First-principles data

formula  case  theory  remark  ground-state QTAIM charge of O [e]  atoms-in-molecules (AIM) charge on O with the core vacancy present and its charge counted [e]
surface of dried amorphous SiO2, with exposed Si atoms under strain and 1.4 free OH per square nanometre  surface O atom (bonded to Si, and to Hf of the adsorbate; 0.1 Å above the adsorbate-free surface's top heavy atom) beside reacted HfCp2Me2 (split into C11H13Hf (on O) and CH3 (on Si)), surface concentration Γ = 0.69 nm⁻²  r2SCAN on r2SCAN+rVV10 geometries  one small patch, and a learned potential made the glass; the surface is metastable, as it has a lower form; other products may be lower  -1.46  -0.83